Q: What does r2SCAN+D3(BJ) give for the (100) surface of MgCuZn2Se4 in I-42m (14.0 Å film) (remark: doubtful: it includes the strain energy of another functional's geometry)?
A: The specific surface energy is 0.71 J/m^2.

Q: What does HSE06 hybrid DFT give for Pb substituting for Na (site 2 of 2) in Na2TaBiO6 in R3 (1 in 8)?
A: The calculated HOMO-LUMO energy gap ΔE_HL is 0.000 eV.

Q: What does GGA-PBEsol give for Co2Pt2Cu3 in C2/m, #12 (remark: without LO-TO splitting)?
A: The highest phonon wavenumber at q = 0 (without LO–TO splitting) is 260 cm-1.

Q: What does rVV10 give for AlSbSe4 in C2/m, #12?
A: The lattice constant a is 11.95 Å, the unit cell dimension b is 3.818 Å and the lattice constant c is 6.622 Å.

Task: estimate the r2SCAN meta-GGA result for BaSnBi2(001) in Cmcm, #63 (thickness t = 9.0 Å).
Answer: electron work function 4.00 eV

Q: What does HSE12s give for SrMnNiGe2 in I-4m2?
A: The DOS near E_F (about ±0.2 eV) is 0.345 states/eV per atom, the DOS spin polarization near E_F is 20.13 % and the largest on-site spin moment is 4.099 μB.

Task: estimate the HSE06 hybrid DFT result for calcium-site strontium (Sr_Ca) in BaCaAu2 in P4/mmm, #123 (substituted fraction x = 1/8).
Answer: DOS near E_F (about ±0.4 eV) 0.578 states/eV per atom

Task: estimate the PET-OMAD-S (machine-learned potential) result for the neutral gold self-interstitial (Au_i) in Zr4Au3In in P4/mmm, #123 (32-atom supercell, referenced to the pure elements).
Answer: E_f 1.97 eV

Task: estimate the GGA-PBEsol result for carbon-site arsenic (As_C) (site 1 of 3) in SnSi5C3Ge3 in Pmm2, #25 (substituted fraction x = 1/12).
Answer: DOS near E_F (about ±0.4 eV) 0.129 states/eV per atom

Q: What does GGA-PBEsol give for the (11-20) surface of KNaGe2As2 in P3m1 (3.8 Å film)?
A: The specific surface energy is 0.43 J/m^2.

Q: What does PET-OMat-S (machine-learned potential) give for Ga3SiCPN2 in Pm?
A: The bulk modulus B is 135 GPa.

Task: estimate the BEEF-vdW result for Ca2Zn3 in Immm, #71.
Answer: DOS near E_F (about ±0.2 eV) 0.598 states/eV per atom

Task: estimate the r2SCAN meta-GGA result for a neutral nickel vacancy (V_Ni) (8-fold site) in YNi4Ga6 in P-6m2, #187 (supercell of 33 atoms).
Answer: mean outward displacement of first-shell atoms from the defect site -0.013 Å and maximum host-atom displacement 0.060 Å

Task: estimate the r2SCAN meta-GGA result for ScPtNiGa(11-20) in P-6m2, #187 (thickness t = 8.3 Å).
Answer: electron work function 4.33 eV

Q: What does HSE06 hybrid DFT give for Zr3MnAl3Si2(10-10) in P-62m, #189 (thickness t = 5.7 Å) (remark: doubtful: it includes the strain energy of another functional's geometry)?
A: The specific surface energy is 1.75 J/m^2.

Task: estimate the HSE06 hybrid DFT result for tetragonal double perovskite Cs2AgAuCl6(100) (thickness t = 10.8 Å).
Answer: calculated E_g^dir 2.231 eV